Simulation summary

At the r2SCAN meta-GGA level, an O atom (bonded to 3 In at 2.03 to 2.09 Å) in low-density amorphous InGaZnO4 (5.53 g/cm³) (quenched, defect-free, sample ID 8) (remark: such values missed their lab check; a learned potential made the glass) shows a C_Q (e²qQ/h) of ¹⁷O of 4.49 MHz and an EFG asymmetry parameter η of 0.69.